Q: What does MACE-MPA-0 (machine-learned potential) give for CoSr$_2$BaSi$_2$O$_8$ [P$\bar{3}$m1, No. 164]?
A: The compression modulus is 98 GPa.

Task: estimate the B3LYP result for BaLuO6Br [P312].
Answer: calculated minimum direct band gap 3.175 eV

Task: estimate the PET-MAD-S 1.6 (machine-learned potential) result for Mg3CdO4 [C2/m].
Answer: volume 10.3 Å3/atom

Q: What does HSE06 give for Heusler AlRu$_2$Ti?
A: The enthalpy of formation is -0.97 eV atom⁻¹.